crystal & method & remark & result \\
\hline
freestanding 1T-SnS$_2$ monolayer with one Co adatom & HSE06 hybrid DFT & a charge is only barely stable & most stable charge with Fermi level in mid gap 1 e; highest stable charge 2 e; lowest stable charge 0.00 e \\
Ag adsorbed on free-standing single-layer InSe & rev-vdW-DF2 & - & most stable charge with Fermi level in mid gap 1 e \\